DFT results

At the HSE06 hybrid DFT level, tetragonal SrTa2O6 [P4/mmm] (carriers: electrons) shows a minimum direct CB1–CB2 splitting near the CBM (HSE06, up to 5 eV) of 0.08 eV.
At the HSE06 hybrid DFT level, monoclinic ordered GeSe0.5S0.5 [P21/m] (carriers: electrons) shows a minimum direct CB1–CB2 splitting near the CBM (HSE06, up to 5 eV) of 0.02 eV and a limited density-of-states mass md for electrons with the HSE06 hybrid functional of 0.61 mₑ.
At the HSE06 hybrid DFT level, Hf3As2Se9 [P31m] (carriers: electrons) shows a minimum direct CB1–CB2 splitting near the CBM (HSE06, up to 5 eV) of 0.34 eV and a limited density-of-states mass md for electrons with the HSE06 hybrid functional of 1.19 mₑ.
At the HSE06 hybrid DFT level, rhombohedral LuAgZn2Te4 [R3m] shows a minimum direct CB1–CB2 splitting near the CBM (HSE06, up to 5 eV) of 1.01 eV and a limited density-of-states mass md for electrons with the HSE06 hybrid functional of 1.65 mₑ.
At the HSE06 hybrid DFT level, KPt2S3 [R-3m] shows a minimum direct CB1–CB2 splitting near the CBM (HSE06, up to 5 eV) of 0.56 eV and a limited density-of-states mass md for electrons with the HSE06 hybrid functional of 1.14 mₑ.
At the HSE06 hybrid DFT level, HfOS [I4/m] (carriers: electrons) shows a minimum direct CB1–CB2 splitting near the CBM (HSE06, up to 5 eV) of 0.37 eV and a limited density-of-states mass md for electrons with the HSE06 hybrid functional of 1.73 mₑ.
According to HSE06 hybrid DFT, monoclinic Cd2Sn2Sb3As [C2] has a minimum direct CB1–CB2 splitting near the CBM (HSE06, up to 5 eV) of 1.13 eV, a heavier-carrier mean m* from HSE06 of 0.27 mₑ and an e–h direction contrast at the HSE06 level of 1.9.
According to HSE06 hybrid DFT, monoclinic ZrTeSe2 [P21/c] has a minimum direct CB1–CB2 splitting near the CBM (HSE06, up to 5 eV) of 0.00 eV, a heavier-carrier mean m* from HSE06 of 0.85 mₑ and an e–h direction contrast at the HSE06 level of 53.3.
At the HSE06 hybrid DFT level, Sb2O3 [Fd-3m] shows a minimum direct CB1–CB2 splitting near the CBM (HSE06, up to 5 eV) of 0.00 eV.
At the HSE06 hybrid DFT level, Zn4In2O7 [P63/mmc] shows a minimum direct CB1–CB2 splitting near the CBM (HSE06, up to 5 eV) of 0.07 eV and a limited density-of-states mass md for electrons with the HSE06 hybrid functional of 0.27 mₑ.
According to HSE06 hybrid DFT, ScAlCO [P63mc] has a minimum direct CB1–CB2 splitting near the CBM (HSE06, up to 5 eV) of 0.06 eV and a limited density-of-states mass md for electrons with the HSE06 hybrid functional of 1.77 mₑ.
According to HSE06 hybrid DFT, rhombohedral Tl8CaO5 [R-3m] (carriers: both) has a minimum direct CB1–CB2 splitting near the CBM (HSE06, up to 5 eV) of 0.15 eV, a minimum effective mass of holes over all directions at the HSE06 level of 0.72 mₑ, a HSE06 hole effective mass along the heaviest direction of 3.20 mₑ, a hole density-of-states effective mass (HSE06) of 3.04 mₑ, an assured valence-band density of states effective mass at the HSE06 level of 3.04 mₑ and a HSE06 hole complexity factor of 5.6.